At the r2SCAN meta-GGA level, the Zn(Ga)–V(O) complex in beta-gallium sesquioxide (charge -1, on the O site with 3 Ga at 1.84 to 1.94 Å and the Ga site with 6 O at 1.94 to 2.07 Å, atom: Zn with 5 O at 1.98 to 2.15 Å, part of the defect) (remark: the vacancy's electrons may be shared out unevenly) shows a ground-state Bader charge of Zn of 1.30 e.
At the r2SCAN meta-GGA level, zinc diffusing interstitially in niobium diboride (NbB₂) (space group No. 191) shows a QTAIM (Bader) net atomic charge of Zn at the saddle point of 0.03 e, a local magnetic moment on Zn in the transition state of 0 Bohr magnetons, a relaxation volume ΔV_rel at the transition state of 20.4 Å³, a d_min(Zn-B) at the TS of 1.92 angstrom and a d_min(Zn-Nb) at the TS of 2.20 angstrom.
At the r2SCAN meta-GGA level, a single interstitial Zn atom in a-Ti₃₈B₂₅N₃₇ (inserted into the largest voids, then relaxed, average over sites) (remark: a learned potential made the glass) shows a Bader charge of Zn at its equilibrium site of 0.51 e, a Bader volume of Zn at rest of 12.3 Å³, a magnetic moment of Zn at its equilibrium site of 0 Bohr magnetons and a separation of the zinc atom from its closest neighbor in the relaxed state of 2.03 angstrom.
At the r2SCAN meta-GGA level, an added Zn atom in titanium(IV) carbide (TiC) (space group No. 225) (C-site kick-out, with the displaced C kept in the cell) shows a Bader charge on Zn of -0.27 e, a magnetic moment on the Zn atom of 0 Bohr magnetons, a relaxation volume of 17.7 Å³, a nearest Zn–C separation of 2.04 angstrom and a nearest Zn–Ti separation of 2.37 angstrom.
At the r2SCAN meta-GGA level, C on N's site next to Zn on Al's site in wurtzite AlN (space group P63mc) (charge 0, atom: Zn with 3 N at 1.96 Å and 1 C at 2.24 Å, part of the defect) (remark: the ground state's spin is unsure) shows a ground-state Bader charge of Zn of 1.06 e.
At the r2SCAN meta-GGA level, Zn on Ti's site in TiSi2 (space group Cmcm) shows a Bader charge on Zn of 0.44 e, a magnetic moment on the Zn atom of 0 Bohr magnetons, a relaxation volume of 4.5 Å³, a nearest Zn–Si separation of 2.44 angstrom and a nearest Zn–Ti separation of 3.11 angstrom.
According to r2SCAN meta-GGA, vacancy-assisted zinc migration in tungsten hemicarbide (W₂C) (space group No. 162) (replacing tungsten, with a tungsten-site vacancy as its partner) has a QTAIM (Bader) net atomic charge of Zn at the saddle point of 0.45 e, a local magnetic moment on Zn in the transition state of 0 Bohr magnetons, a relaxation volume ΔV_rel at the transition state of -4.8 Å³, a d_min(Zn-C) at the TS of 2.15 angstrom and a d_min(Zn-W) at the TS of 2.63 angstrom.
At the r²SCAN on r²SCAN+rVV10 geometries level, a surface Zn atom (bonded to 3 S, and to Cl of the adsorbate; 0.3 Å below the adsorbate-free surface's top heavy atom) beside intact adsorbed SiMe3Cl on bare zinc-blende ZnS(110) (coverage 0.82 per nm²) shows a Bader charge on Zn in the ground state of 0.95 e and a Bader charge on Zn in the core-hole state, including the charge of the hole of 1.44 e.
According to r2SCAN meta-GGA, a single interstitial Zn atom in a-Mo₂C (inserted into the largest voids, then relaxed, average over sites) (remark: a learned potential made the glass) has a Bader charge of Zn at its equilibrium site of 0.04 e, a Bader volume of Zn at rest of 11.1 Å³, a magnetic moment of Zn at its equilibrium site of 0 Bohr magnetons and a separation of the zinc atom from its closest neighbor in the relaxed state of 2.08 angstrom.
At the r2SCAN meta-GGA level, Zn(Nb) in niobium trialuminide (NbAl₃) (space group No. 139) shows a Bader charge on Zn of -0.49 e, a magnetic moment on the Zn atom of 0 Bohr magnetons, a relaxation volume of 1.9 Å³ and a nearest Zn–Al separation of 2.71 angstrom.
At the r²SCAN on r²SCAN+rVV10 geometries level, a surface Zn atom (bonded to O and F, and to C of the adsorbate; 0.1 Å below the adsorbate-free surface's top heavy atom) beside reacted InMe3 (split into C2H6In (on F and O) and CH3 (on Zn)) on wurtzite ZnO(101̄0) face after fluorination to 11.9 F atoms per nm² (adsorbed at an areal density of 0.75/nm²) (remark: the surface is metastable, as it has a lower form; other products may be lower) shows a Bader charge on Zn in the ground state of 1.04 e and a Bader charge on Zn in the core-hole state, including the charge of the hole of 1.63 e.
At the r2SCAN meta-GGA level, interstitial H in zinc-blende ZnSe (space group F-43m) (charge -1) shows a mean Bader charge per atom for 2 Zn atoms lying 1.8 Å from the defect center of 0.83 e, a mean Bader charge per atom for 2 Zn atoms lying 2.5 Å from the defect center of 0.82 e, a mean Bader charge per atom for 5 Se atoms lying 2.9 Å from the defect center of -0.80 e, a Q_Se (Bader, single atom at r = 3.0 Å from the defect centre) of -0.80 e, a Q_Se (Bader, single atom at r = 4.6 Å from the defect centre) of -0.80 e and a Q_Se (Bader, single atom at r = 4.7 Å from the defect centre) of -0.80 e.
According to r2SCAN meta-GGA, a single interstitial Zn atom in a-WO₃ (q = +2, mean over supercells) (remark: a learned potential made the glass) has a Bader charge of Zn at the start of migration of 1.46 e, a N↑ − N↓ in the initial state of migration of 0.0 Bohr magnetons, a nearest-neighbour distance of Zn in the initial state of migration of 1.92 angstrom and a strain energy of the amorphous host at the initial state of the hop of 1.46 eV.
At the r2SCAN meta-GGA level, Zn(O) in iridium(IV) oxide (IrO₂) (space group No. 136) shows a Bader charge on Zn of 0.86 e, a magnetic moment on the Zn atom of 0 Bohr magnetons, a relaxation volume of 7.2 Å³, a nearest Zn–O separation of 1.96 angstrom and a nearest Zn–Ir separation of 2.33 angstrom.
At the r2SCAN meta-GGA level, a single interstitial Zn atom in a-Ru₅₀Ta₅₀ (inserted into the largest voids, then relaxed, average over sites) (remark: a learned potential made the glass) shows a Bader charge of Zn at its equilibrium site of -0.24 e, a Bader volume of Zn at rest of 12.7 Å³, a magnetic moment of Zn at its equilibrium site of 0 Bohr magnetons and a separation of the zinc atom from its closest neighbor in the relaxed state of 2.46 angstrom.